Relaxed structures from a DFT study of interstitial H near the interface of amorphous SiO2 on monolayer MoS2

They can include metastable forms and reference structures, such as a clean host or a free molecule. Learned potentials proposed many of the starting structures, and made any amorphous part.

A periodic cell (H9Mo16O86S32Si41, charge -1), relaxed in r2SCAN+rVV10:
184
Lattice="12.6898 0 0 0 10.9897 0 0 0 22.2049" pbc="T T T"
S 2.511 2.747 1.5
S 5.688 2.742 1.501
S 8.861 2.735 1.499
S 12.032 2.74 1.497
S 0.93 5.494 1.503
S 4.098 5.487 1.507
S 7.269 5.479 1.508
S 10.449 5.487 1.501
S 2.524 8.234 1.536
S 5.686 8.235 1.506
S 8.863 8.241 1.502
S 12.024 8.23 1.512
S 0.926 10.982 1.507
S 4.095 10.984 1.502
S 7.269 10.982 1.501
S 10.446 10.976 1.499
Mo 0.929 1.827 3.058
Mo 4.099 1.829 3.053
Mo 7.274 1.824 3.058
Mo 10.447 1.821 3.057
Mo 2.513 4.573 3.064
Mo 5.684 4.568 3.064
Mo 8.864 4.566 3.057
Mo 12.032 4.574 3.055
Mo 0.924 7.318 3.069
Mo 4.107 7.312 3.07
Mo 7.281 7.317 3.053
Mo 10.441 7.317 3.062
Mo 2.514 10.076 3.071
Mo 5.684 10.072 3.061
Mo 8.855 10.064 3.058
Mo 12.03 10.064 3.063
S 0.922 0 4.624
S 4.1 0.011 4.613
S 2.514 2.739 4.617
S 5.686 2.737 4.617
S 8.863 2.735 4.617
S 12.033 2.748 4.601
S 0.922 5.485 4.623
S 4.101 5.481 4.625
S 7.278 5.484 4.614
S 10.443 5.482 4.612
S 2.515 8.238 4.625
S 5.7 8.231 4.607
S 8.854 8.232 4.617
S 12.024 8.233 4.625
S 7.271 10.985 4.618
S 10.436 10.975 4.605
H 4.877 8.711 6.875
O 11.104 1.403 7.172
H 11.876 6.769 7.327
O 4.617 9.521 7.324
H 10.809 0.564 7.542
O 10.975 3.99 7.699
H 10.207 8.367 7.702
O 9.675 9.18 7.747
O 11.037 6.676 7.79
O 0.617 2.76 7.97
O 7.182 9.913 8.006
Si 11.677 2.59 8.102
Si 5.628 10.113 8.438
O 5.217 0.672 8.633
Si 10.822 5.297 8.652
Si 8.393 9.112 8.735
O 3.07 2.191 8.91
O 7.965 7.585 9.06
O 9.304 5.344 9.189
Si 1.521 2.373 9.275
O 5.507 3.125 9.447
Si 4.543 1.839 9.512
O 6.579 5.419 9.463
O 11.376 2.278 9.683
O 0.898 0.95 9.819
O 11.965 5.183 9.788
Si 7.997 6.137 9.752
O 5.503 9.332 9.841
O 8.72 9.823 10.145
Si 5.518 4.506 10.285
O 4.018 5.099 10.254
O 1.263 3.506 10.423
O 11.165 10.776 10.43
Si 12.118 1.092 10.522
O 1.632 6.091 10.475
O 3.727 7.616 10.672
Si 0.543 4.925 10.759
O 9.075 1.246 11.147
O 4.425 1.496 11.082
Si 3.136 6.183 11.063
Si 4.523 8.939 11.051
Si 9.667 10.716 11.072
O 3.434 10.11 11.294
O 8.1 6.106 11.36
O 5.862 4.373 11.867
O 10.531 6.029 12.028
Si 3.726 0.484 12.13
O 12.403 1.463 12.071
O 9.117 3.687 12.175
O 0.14 5.061 12.335
Si 9.107 5.319 12.341
O 6.946 2.154 12.417
Si 8.567 2.167 12.39
O 5.464 8.744 12.355
O 2.342 1.15 12.607
O 0.712 10.08 12.608
O 9.71 10.111 12.576
O 3.147 5.945 12.667
Si 0.836 0.678 12.953
Si 11.828 6.173 12.998
O 12.453 7.663 12.96
Si 6.001 3.299 13.076
O 4.744 0.064 13.317
Si 5.767 9.813 13.548
O 7.278 10.357 13.507
Si 0.72 8.801 13.603
O 9.037 1.357 13.736
O 4.582 2.786 13.658
O 2.228 8.192 13.681
Si 8.824 10.72 13.81
O 8.737 5.654 13.86
Si 2.757 6.697 14.06
O 6.811 3.884 14.359
O 0.54 0.939 14.5
O 11.274 5.941 14.504
O 1.547 5.975 14.868
O 5.546 9.065 14.944
O 4.111 6.816 14.957
O 2.645 3.766 15.102
Si 9.745 6.018 15.065
O 0.27 9.366 15.061
Si 3.917 2.797 15.17
O 9.3 10.078 15.192
O 9.215 7.461 15.547
O 3.507 1.319 15.635
Si 0.348 10.869 15.719
Si 4.794 7.967 15.867
Si 6.611 3.638 15.956
Si 1.686 4.737 15.962
O 5.035 3.422 16.183
O 9.655 4.912 16.227
Si 9.21 8.894 16.287
O 11.643 0.248 16.413
O 7.446 2.308 16.424
O 0.282 4.034 16.383
O 3.654 8.747 16.708
O 1.536 0.031 16.778
O 7.165 4.871 16.857
O 5.914 7.415 16.919
Si 2.752 1.112 17.11
O 10.539 8.859 17.192
O 7.856 9.143 17.157
O 2.33 5.422 17.276
Si 8.665 4.856 17.511
O 9.548 1.117 17.617
Si 11.127 0.834 17.823
Si 8.24 2.024 17.826
O 2.392 2.469 17.779
Si 12.358 3.719 17.884
O 3.792 0.17 17.972
H 11.117 4.464 18.013
Si 6.645 8.419 17.992
Si 3.854 9.565 18.105
O 11.969 2.159 18.184
O 8.768 3.481 18.357
O 9.053 6.112 18.427
O 5.415 9.31 18.578
H 6.36 1.109 18.667
O 12.67 8.403 18.718
Si 11.173 9.035 18.671
O 7.269 1.316 18.904
Si 2.031 5.169 18.866
O 0.629 4.358 19.016
O 11.266 10.641 18.953
H 3.241 3.5 19.137
O 2.68 9.038 19.085
O 7.384 7.811 19.302
O 1.824 6.63 19.547
O 3.236 4.378 19.585
Si 8.865 7.201 19.611
Si 1.377 8.178 19.551
O 10.102 8.259 19.642
O 0.973 8.678 21.043
O 8.869 6.515 21.075
H 8.122 5.952 21.299
H 1.702 8.734 21.671

A periodic cell (H9Mo16O86S32Si41, charge -1), relaxed in r2SCAN+rVV10:
184
Lattice="12.6898 0 0 0 10.9897 0 0 0 22.2049" pbc="T T T"
H 9.87 3.566 0.326
S 8.905 3.007 1.192
S 11.954 2.923 1.449
S 10.31 0.141 1.454
S 0.814 0.166 1.48
S 3.979 0.168 1.509
S 7.133 0.211 1.512
S 2.412 2.915 1.487
S 5.6 2.88 1.519
S 3.982 5.643 1.493
S 7.125 5.641 1.467
S 0.828 5.673 1.475
S 10.362 5.681 1.463
S 2.403 8.408 1.519
S 5.563 8.407 1.486
S 8.735 8.415 1.469
S 11.909 8.411 1.485
Mo 10.31 2.027 2.947
Mo 0.817 1.997 3.035
Mo 2.393 4.744 3.049
Mo 8.765 4.706 2.959
Mo 11.93 4.752 3.015
Mo 0.8 7.491 3.048
Mo 3.982 7.474 3.047
Mo 7.165 7.476 3.019
Mo 10.323 7.5 3.031
Mo 8.707 10.233 3.03
Mo 11.909 10.245 3.028
Mo 3.973 1.998 3.066
Mo 5.555 4.715 3.052
Mo 2.387 10.246 3.057
Mo 5.558 10.23 3.061
Mo 7.116 1.975 3.165
S 10.294 0.183 4.535
S 11.887 2.913 4.542
S 7.141 0.122 4.643
S 0.79 0.172 4.6
S 3.969 0.164 4.615
S 2.377 2.913 4.611
S 8.764 2.916 4.56
S 3.981 5.649 4.608
S 7.178 5.632 4.562
S 10.315 5.643 4.554
S 0.798 5.658 4.602
S 2.391 8.403 4.605
S 5.581 8.37 4.579
S 8.729 8.397 4.582
S 11.897 8.419 4.596
S 5.531 2.918 4.655
H 4.96 8.917 6.644
H 10.99 6.342 6.766
H 10.544 0.92 6.898
O 11.423 1.216 7.154
O 4.643 9.455 7.383
O 10.944 3.857 7.693
O 11.016 6.509 7.723
H 10.311 8.276 7.738
O 9.721 9.048 7.746
O 0.689 2.727 7.946
Si 11.757 2.504 8.041
O 7.236 9.793 8.026
Si 5.69 10.025 8.456
Si 10.815 5.173 8.636
O 5.33 0.593 8.72
Si 8.46 9 8.74
O 3.146 2.106 8.899
O 8.044 7.485 9.136
Si 1.59 2.301 9.232
O 9.335 5.196 9.301
Si 4.605 1.767 9.531
O 5.556 3.062 9.485
O 6.61 5.364 9.518
O 11.432 2.197 9.629
O 0.969 0.879 9.783
O 11.99 5.106 9.752
Si 8.045 6.041 9.819
O 5.552 9.251 9.872
O 8.781 9.736 10.148
Si 5.546 4.445 10.308
O 4.047 5.034 10.288
O 1.332 3.433 10.387
O 11.235 10.688 10.436
Si 12.174 1.014 10.451
O 1.652 6.025 10.454
Si 0.579 4.836 10.695
O 3.734 7.563 10.707
O 9.135 1.16 11.14
O 4.443 1.464 11.118
Si 3.143 6.124 11.054
Si 4.557 8.874 11.061
Si 9.735 10.63 11.053
O 3.479 10.056 11.318
O 8.112 6.012 11.443
O 5.878 4.305 11.9
O 12.46 1.417 12.004
O 10.561 5.935 12.011
Si 3.768 0.428 12.149
O 9.165 3.598 12.192
O 0.181 4.941 12.286
O 7 2.072 12.411
Si 8.625 2.078 12.374
Si 9.155 5.222 12.378
O 5.475 8.671 12.39
O 0.761 10.017 12.521
O 9.769 10.033 12.571
O 2.39 1.077 12.679
O 3.123 5.898 12.673
O 12.541 7.556 12.762
Si 0.857 0.612 12.889
Si 11.893 6.082 12.911
Si 6.078 3.224 13.076
O 4.79 0.012 13.345
Si 0.707 8.717 13.474
O 7.328 10.273 13.511
Si 5.81 9.753 13.554
O 9.083 1.279 13.731
O 4.676 2.711 13.719
O 2.224 8.167 13.714
Si 8.877 10.644 13.792
O 8.886 5.516 13.935
Si 2.79 6.68 14.049
O 0.466 0.823 14.435
O 6.902 3.816 14.351
O 11.425 5.941 14.462
O 1.618 5.957 14.934
O 4.16 6.778 14.926
O 0.065 9.226 14.89
O 5.588 9.032 14.974
Si 9.92 5.981 15.081
Si 4.077 2.782 15.229
O 2.839 3.788 15.237
O 9.358 10.033 15.191
O 9.334 7.417 15.536
Si 0.279 10.684 15.58
O 3.566 1.337 15.732
Si 4.843 7.907 15.859
Si 6.787 3.596 15.954
Si 1.826 4.763 16.018
O 5.212 3.347 16.248
O 9.943 4.94 16.316
Si 9.255 8.846 16.279
O 7.622 2.282 16.435
O 11.751 0.181 16.48
O 0.525 3.887 16.483
O 1.628 10.654 16.465
O 3.688 8.649 16.717
O 7.384 4.847 16.801
O 5.94 7.333 16.925
Si 2.68 0.783 16.966
O 7.871 9.076 17.116
O 10.539 8.873 17.237
O 2.466 5.37 17.383
Si 8.861 4.86 17.52
O 9.613 1.048 17.629
O 1.902 1.994 17.695
Si 11.176 0.769 17.864
Si 8.38 2.047 17.864
Si 0.622 2.989 17.86
O 3.652 0.031 18.009
Si 6.685 8.349 17.976
Si 3.869 9.419 18.137
O 11.985 2.138 18.2
O 8.979 3.481 18.353
O 9.163 6.121 18.451
O 5.459 9.28 18.543
O -0.001 8.43 18.672
Si 11.178 9.017 18.716
H 6.835 0.738 18.875
O 7.363 1.529 19.004
Si 2.12 5.182 18.978
O 11.302 10.621 19.02
O 0.979 4.011 19.062
O 2.734 8.823 19.111
O 7.418 7.772 19.294
O 1.555 6.548 19.587
Si 1.323 8.145 19.588
Si 8.895 7.17 19.659
O 10.126 8.243 19.689
H 3.808 3.925 19.782
O 3.446 4.812 19.82
O 0.912 8.738 21.02
O 8.865 6.446 21.083
H 8.043 6.212 21.532
H 1.532 8.684 21.762

A periodic cell (H9Mo16O86S32Si41, charge +1), relaxed in r2SCAN+rVV10:
184
Lattice="12.6898 0 0 0 10.9897 0 0 0 22.2049" pbc="T T T"
S 0.724 0.056 1.482
S 3.898 0.059 1.47
S 7.076 0.057 1.476
S 10.249 0.052 1.481
S 2.312 2.811 1.472
S 5.495 2.804 1.47
S 8.669 2.801 1.479
S 11.834 2.806 1.477
S 3.901 5.547 1.474
S 7.082 5.547 1.482
S 10.26 5.55 1.492
S 0.73 5.558 1.484
S 2.321 8.299 1.509
S 5.494 8.3 1.477
S 8.671 8.308 1.489
S 11.825 8.295 1.495
Mo 0.733 1.889 3.032
Mo 3.904 1.894 3.021
Mo 7.078 1.888 3.032
Mo 10.251 1.885 3.037
Mo 2.317 4.636 3.037
Mo 5.49 4.632 3.03
Mo 8.67 4.63 3.038
Mo 11.839 4.638 3.039
Mo 0.727 7.382 3.049
Mo 3.91 7.377 3.034
Mo 7.085 7.383 3.032
Mo 10.246 7.381 3.049
Mo 2.317 10.142 3.039
Mo 5.486 10.138 3.03
Mo 8.657 10.13 3.039
Mo 11.833 10.13 3.045
S 0.731 0.064 4.599
S 3.901 0.077 4.58
S 7.068 0.06 4.593
S 10.236 0.051 4.586
S 2.321 2.802 4.588
S 5.488 2.803 4.586
S 8.665 2.798 4.596
S 11.842 2.81 4.578
S 0.731 5.549 4.604
S 3.908 5.546 4.59
S 7.078 5.547 4.588
S 10.247 5.544 4.599
S 2.324 8.304 4.596
S 5.497 8.295 4.574
S 8.656 8.298 4.601
S 11.831 8.299 4.608
H 4.824 8.957 6.73
O 11.231 1.317 7.101
H 11.846 6.672 7.229
O 4.644 9.739 7.264
H 10.803 0.531 7.457
O 11.014 3.924 7.658
H 10.282 8.392 7.702
O 11.06 6.612 7.782
O 9.742 9.198 7.765
O 0.686 2.704 7.926
Si 11.743 2.527 8.032
O 7.221 9.857 8.017
Si 5.675 10.098 8.448
Si 10.863 5.223 8.623
Si 8.452 9.086 8.735
O 5.376 0.64 8.861
O 3.152 2.094 8.904
O 8.083 7.549 9.07
Si 1.591 2.288 9.218
O 9.367 5.271 9.231
O 5.533 3.159 9.478
O 6.65 5.418 9.498
Si 4.611 1.848 9.583
O 11.42 2.203 9.611
O 12.019 5.081 9.749
O 5.458 9.142 9.736
O 0.953 0.872 9.769
Si 8.08 6.11 9.767
O 8.735 9.804 10.16
Si 5.572 4.536 10.312
O 4.105 5.192 10.29
Si 12.167 1.031 10.45
O 1.348 3.418 10.378
O 1.665 6.02 10.435
O 11.205 10.719 10.429
Si 0.607 4.824 10.692
O 3.609 7.685 10.866
Si 4.545 8.957 11.035
O 9.126 1.224 11.149
Si 3.128 6.184 11.088
Si 9.708 10.686 11.061
O 4.452 1.645 11.188
O 3.554 10.218 11.254
O 8.152 6.093 11.392
O 5.893 4.378 11.915
O 12.461 1.437 11.997
O 10.598 5.994 11.958
Si 3.793 0.546 12.164
O 9.182 3.677 12.188
O 0.198 4.951 12.28
Si 9.185 5.303 12.33
O 5.545 8.819 12.313
Si 8.647 2.157 12.382
O 7.023 2.159 12.472
O 0.841 10.057 12.503
O 9.75 10.092 12.58
O 2.399 1.158 12.701
O 3.078 5.873 12.693
O 12.614 7.595 12.657
Si 11.936 6.142 12.843
Si 0.877 0.653 12.878
Si 6.092 3.315 13.105
O 4.791 0.097 13.369
Si 0.746 8.741 13.43
Si 5.822 9.842 13.54
O 7.335 10.382 13.584
O 9.129 1.366 13.738
O 2.24 8.171 13.747
O 4.719 2.785 13.805
Si 8.895 10.735 13.807
O 8.912 5.641 13.886
Si 2.795 6.675 14.066
O 0.456 0.844 14.423
O 6.926 3.934 14.391
O 11.461 6.089 14.403
O 0.035 9.236 14.826
O 4.195 6.762 14.897
O 5.566 9.061 14.922
O 1.645 5.961 14.992
Si 9.959 6.133 14.998
O 9.405 10.146 15.213
Si 4.133 2.797 15.321
O 2.932 3.836 15.395
O 9.335 7.517 15.542
Si 0.316 10.669 15.532
O 3.595 1.367 15.831
Si 4.873 7.91 15.808
Si 6.851 3.599 15.96
Si 1.855 4.795 16.094
O 10.01 5.073 16.238
O 7.757 2.276 16.345
O 5.321 3.281 16.34
Si 9.259 8.952 16.282
O 1.696 10.579 16.36
O 11.853 0.195 16.515
O 0.554 3.881 16.516
O 3.718 8.6 16.707
O 6.018 7.344 16.837
Si 2.667 0.716 16.983
O 7.482 4.743 16.955
O 7.865 9.174 17.1
O 10.528 8.944 17.27
Si 8.999 4.942 17.457
O 2.426 5.413 17.486
O 9.642 0.911 17.696
O 1.752 1.837 17.722
Si 8.448 1.947 17.75
Si 11.242 0.709 17.889
Si 0.606 2.966 17.875
Si 6.709 8.357 17.924
O 3.607 10.939 18.048
O 9.371 3.397 18.138
Si 3.871 9.336 18.142
O 11.844 2.225 18.189
H 10.338 3.184 18.276
O 9.316 6 18.58
O 0.018 8.361 18.639
O 5.457 9.198 18.558
Si 11.224 9 18.727
H 6.501 1.653 18.866
O 7.454 1.709 18.971
O 0.948 3.962 19.098
Si 2.079 5.159 19.062
O 2.752 8.68 19.104
O 11.418 10.603 19.062
O 7.496 7.699 19.175
Si 1.314 8.092 19.605
O 1.466 6.484 19.737
Si 8.945 7.166 19.676
O 10.173 8.232 19.706
O 3.446 4.699 19.786
H 3.505 4.753 20.744
O 0.882 8.8 20.981
O 8.843 6.521 21.134
H 8.004 6.216 21.497
H 1.484 8.767 21.737

A periodic cell (H9Mo16O86S32Si41, net moment 1 μB), relaxed in r2SCAN+rVV10:
184
Lattice="12.6898 0 0 0 10.9897 0 0 0 22.2049" pbc="T T T"
S 0.84 0.163 1.412
S 4.013 0.164 1.4
S 7.188 0.166 1.401
S 10.364 0.159 1.411
S 2.427 2.917 1.401
S 5.61 2.912 1.402
S 8.782 2.914 1.412
S 11.953 2.915 1.407
S 7.198 5.649 1.428
S 0.847 5.663 1.413
S 4.02 5.654 1.409
S 10.379 5.656 1.438
S 2.438 8.405 1.448
S 5.61 8.402 1.413
S 8.785 8.405 1.414
S 11.934 8.402 1.433
Mo 4.018 1.998 2.948
Mo 0.848 1.992 2.96
Mo 7.191 1.993 2.959
Mo 10.364 1.993 2.961
Mo 2.436 4.744 2.964
Mo 5.6 4.736 2.964
Mo 8.788 4.734 2.978
Mo 11.96 4.742 2.972
Mo 0.837 7.487 2.979
Mo 4.024 7.475 2.968
Mo 7.202 7.488 2.965
Mo 10.36 7.49 2.982
Mo 5.601 10.247 2.955
Mo 8.765 10.235 2.958
Mo 11.949 10.238 2.973
Mo 2.429 10.252 2.968
S 0.847 0.17 4.524
S 4.017 0.182 4.505
S 7.184 0.165 4.514
S 10.345 0.156 4.501
S 2.437 2.908 4.51
S 5.602 2.905 4.511
S 8.779 2.898 4.522
S 11.958 2.91 4.507
S 4.021 5.65 4.522
S 0.855 5.655 4.528
S 7.191 5.653 4.519
S 10.375 5.655 4.531
S 2.437 8.411 4.52
S 5.612 8.404 4.498
S 8.77 8.41 4.524
S 11.947 8.41 4.536
H 4.978 9.073 6.545
H 11.04 6.369 6.804
H 10.558 0.793 7.083
O 11.412 1.233 7.124
O 4.681 9.679 7.238
O 10.939 3.858 7.704
O 11 6.518 7.761
H 10.314 8.342 7.772
O 9.724 9.113 7.798
Si 11.746 2.499 8.046
O 0.68 2.723 7.965
O 7.233 9.83 8.072
Si 5.671 10.059 8.438
Si 10.795 5.17 8.652
Si 8.45 9.026 8.777
O 5.344 0.598 8.861
O 3.135 2.097 8.943
O 8.049 7.498 9.132
Si 1.575 2.291 9.253
O 9.311 5.193 9.312
O 5.523 3.107 9.521
O 6.585 5.398 9.548
Si 4.592 1.8 9.599
O 11.408 2.174 9.629
O 5.418 9.121 9.736
O 0.954 0.867 9.803
O 11.955 5.082 9.785
Si 8.032 6.059 9.824
O 8.752 9.732 10.208
O 1.306 3.415 10.417
Si 5.527 4.485 10.351
O 4.037 5.096 10.353
Si 12.156 1.003 10.462
O 1.612 6.008 10.498
O 11.217 10.678 10.459
Si 0.545 4.812 10.723
O 3.609 7.613 10.858
Si 4.52 8.901 11.032
Si 3.087 6.136 11.123
Si 9.721 10.633 11.09
O 9.127 1.167 11.177
O 4.425 1.561 11.2
O 3.505 10.137 11.289
O 8.098 6.037 11.45
O 5.865 4.325 11.946
O 12.444 1.409 12.018
O 10.543 5.965 12.028
Si 3.765 0.47 12.182
O 9.153 3.62 12.213
O 0.147 4.923 12.319
O 5.519 8.75 12.311
Si 8.623 2.097 12.403
Si 9.136 5.246 12.383
O 6.996 2.088 12.454
O 0.762 10.018 12.566
O 9.779 10.052 12.616
O 2.377 1.084 12.734
O 3.048 5.876 12.745
O 12.544 7.549 12.807
Si 0.842 0.619 12.909
Si 11.874 6.081 12.927
Si 6.068 3.236 13.11
O 4.772 0.019 13.383
Si 0.685 8.723 13.521
Si 5.824 9.776 13.526
O 7.331 10.322 13.528
O 9.09 1.309 13.767
O 4.664 2.719 13.77
O 2.195 8.172 13.81
Si 8.881 10.675 13.823
O 8.856 5.547 13.941
Si 2.768 6.686 14.109
O 6.883 3.817 14.402
O 0.441 0.844 14.46
O 11.409 5.934 14.481
O 5.623 8.988 14.918
O 0.02 9.248 14.929
O 4.146 6.764 14.973
O 1.623 5.962 15.051
Si 9.898 5.987 15.084
O 9.344 10.055 15.227
Si 4.074 2.761 15.275
O 2.783 3.716 15.309
O 9.336 7.425 15.565
Si 0.235 10.709 15.6
O 3.58 1.314 15.805
Si 4.865 7.921 15.847
Si 6.767 3.6 15.999
Si 1.824 4.737 16.067
O 5.184 3.362 16.3
O 9.913 4.926 16.306
Si 9.247 8.855 16.299
O 11.725 0.254 16.511
O 7.596 2.289 16.504
O 1.574 10.679 16.513
O 0.486 3.928 16.593
O 3.721 8.713 16.686
O 7.356 4.854 16.85
O 5.931 7.345 16.943
Si 2.671 0.755 17.01
O 7.871 9.078 17.152
O 10.539 8.903 17.256
Si 8.851 4.875 17.527
O 2.484 5.253 17.482
O 9.573 1.041 17.731
O 1.897 2.004 17.743
Si 0.574 2.901 17.834
Si 11.13 0.741 17.919
Si 8.354 2.076 17.935
Si 6.685 8.347 18.003
O 3.587 0.007 18.096
Si 3.875 9.399 18.149
O 11.957 2.125 18.301
O 8.995 3.507 18.377
O 9.182 6.154 18.421
O 5.453 9.275 18.574
O 12.675 8.384 18.688
Si 11.165 8.994 18.74
H 6.915 0.753 19.083
O 7.337 1.615 19.094
Si 2.205 5.241 19.059
O 2.745 8.702 19.07
O 11.324 10.597 19.057
O 0.942 3.984 19.159
O 7.405 7.754 19.319
Si 1.31 8.149 19.608
H 4.031 4.07 19.737
O 1.501 6.515 19.664
Si 8.885 7.149 19.669
O 10.111 8.236 19.71
H 0.57 3.793 20.038
O 3.412 4.764 19.978
O 8.881 6.344 21.04
O 0.935 8.797 21.011
H 8.105 6.194 21.597
H 1.54 8.738 21.773

A periodic cell (H9Mo16O86S32Si41, net moment 1 μB), relaxed in r2SCAN+rVV10:
184
Lattice="12.6898 0 0 0 10.9897 0 0 0 22.2049" pbc="T T T"
S 2.214 2.716 1.465
S 5.396 2.711 1.469
S 8.566 2.711 1.479
S 11.733 2.712 1.473
S 3.806 5.447 1.47
S 6.981 5.444 1.484
S 10.156 5.448 1.498
S 0.633 5.462 1.477
S 2.218 8.202 1.506
S 5.395 8.199 1.48
S 8.564 8.199 1.5
S 11.724 8.201 1.495
S 0.62 10.953 1.478
S 3.799 10.953 1.463
S 6.975 10.955 1.472
S 10.15 10.951 1.478
Mo 0.633 1.794 3.022
Mo 3.801 1.796 3.013
Mo 6.976 1.791 3.027
Mo 10.148 1.791 3.031
Mo 2.217 4.54 3.028
Mo 5.393 4.536 3.03
Mo 8.563 4.533 3.041
Mo 11.742 4.544 3.03
Mo 0.623 7.282 3.042
Mo 3.807 7.275 3.028
Mo 6.976 7.271 3.036
Mo 10.15 7.279 3.05
Mo 5.384 10.045 3.021
Mo 8.556 10.044 3.03
Mo 11.731 10.04 3.04
Mo 2.214 10.052 3.029
S 2.222 2.707 4.574
S 5.386 2.704 4.578
S 8.563 2.7 4.59
S 11.746 2.72 4.563
S 3.805 5.449 4.581
S 6.975 5.446 4.593
S 10.152 5.445 4.593
S 0.634 5.453 4.594
S 2.222 8.21 4.581
S 5.389 8.202 4.567
S 8.555 8.205 4.59
S 11.734 8.205 4.6
S 0.632 10.961 4.587
S 3.798 10.97 4.567
S 6.968 10.954 4.582
S 10.136 10.95 4.579
H 4.92 9.044 6.615
H 11.548 6.56 6.91
O 11.267 1.289 7.118
O 4.669 9.692 7.289
H 10.765 0.535 7.445
O 11.005 3.923 7.655
O 11.029 6.607 7.723
H 10.31 8.409 7.679
O 9.786 9.219 7.794
O 0.694 2.724 7.902
Si 11.751 2.532 8.009
O 7.255 9.874 8.02
Si 5.705 10.109 8.436
Si 10.865 5.239 8.594
Si 8.485 9.106 8.739
O 5.39 0.657 8.836
O 3.175 2.134 8.886
O 8.114 7.573 9.101
Si 1.611 2.326 9.186
O 9.392 5.284 9.271
O 5.568 3.173 9.482
O 6.674 5.442 9.522
Si 4.634 1.867 9.557
O 11.443 2.237 9.603
O 12.038 5.141 9.714
O 0.985 0.913 9.764
Si 8.107 6.132 9.791
O 5.511 9.201 9.767
O 8.76 9.843 10.16
O 1.368 3.467 10.339
Si 5.6 4.546 10.323
O 4.125 5.186 10.305
Si 12.194 1.069 10.433
O 1.697 6.066 10.416
O 11.24 10.751 10.431
Si 0.627 4.873 10.648
O 3.677 7.693 10.861
Si 4.588 8.981 11.047
O 9.166 1.261 11.149
Si 3.157 6.205 11.078
Si 9.739 10.721 11.053
O 4.467 1.653 11.164
O 3.569 10.22 11.281
O 8.167 6.121 11.421
O 5.922 4.391 11.927
O 12.49 1.485 11.98
O 10.616 6.027 11.958
Si 3.819 0.567 12.155
O 9.205 3.709 12.205
O 0.225 4.992 12.242
O 5.574 8.846 12.339
Si 8.677 2.187 12.383
Si 9.209 5.336 12.353
O 7.053 2.171 12.464
O 0.852 10.098 12.488
O 12.631 7.632 12.643
O 9.778 10.125 12.573
O 2.429 1.184 12.701
O 3.085 5.907 12.688
Si 11.963 6.171 12.825
Si 0.901 0.696 12.855
Si 6.138 3.331 13.118
O 4.827 0.143 13.362
Si 0.761 8.78 13.409
Si 5.85 9.883 13.552
O 7.37 10.405 13.606
O 9.161 1.396 13.739
O 2.258 8.217 13.73
O 4.758 2.816 13.82
Si 8.931 10.766 13.806
O 8.965 5.668 13.915
Si 2.821 6.726 14.051
O 0.471 0.89 14.4
O 6.99 3.929 14.393
O 11.519 6.1 14.391
O 0.056 9.278 14.812
O 4.224 6.814 14.873
O 5.565 9.127 14.942
O 1.68 6.024 15.002
Si 10.028 6.141 15.026
O 9.473 10.174 15.197
Si 4.192 2.871 15.341
O 2.966 3.89 15.385
Si 0.37 10.71 15.502
O 9.442 7.55 15.554
Si 4.896 7.947 15.808
O 3.649 1.453 15.892
Si 6.918 3.649 15.983
Si 1.905 4.855 16.091
O 5.361 3.405 16.339
O 10.114 5.096 16.261
Si 9.312 8.986 16.272
O 1.774 10.609 16.284
O 7.754 2.301 16.41
O 11.958 0.273 16.53
O 0.604 3.916 16.502
O 3.733 8.605 16.722
O 6.047 7.373 16.817
O 7.584 4.819 16.904
Si 2.708 0.732 16.98
O 7.897 9.201 17.05
O 10.572 9.055 17.278
Si 9.102 4.894 17.493
O 2.456 5.441 17.501
O 9.652 0.929 17.642
O 1.704 1.797 17.723
Si 8.527 2.074 17.812
Si 11.206 0.662 17.859
Si 0.686 3.022 17.853
Si 6.758 8.38 17.899
O 9.454 3.414 18.14
O 3.614 10.946 18.058
O 11.829 2.288 18.172
Si 3.906 9.344 18.155
H 11.024 2.91 18.261
O 5.503 9.23 18.532
O 9.39 6.023 18.569
O 0.063 8.416 18.628
Si 11.261 9.03 18.744
H 6.761 1.306 19.023
O 7.569 1.822 19.066
O 0.989 3.982 19.096
Si 2.114 5.204 19.085
O 7.563 7.744 19.134
O 2.793 8.687 19.121
O 11.457 10.646 19.08
Si 1.341 8.129 19.624
O 1.463 6.515 19.735
Si 8.992 7.162 19.658
O 10.201 8.272 19.698
O 3.468 4.742 19.812
H 3.566 4.821 20.767
O 0.89 8.844 20.98
O 8.823 6.439 21.062
H 1.404 8.728 21.798
H 8.733 6.968 21.871
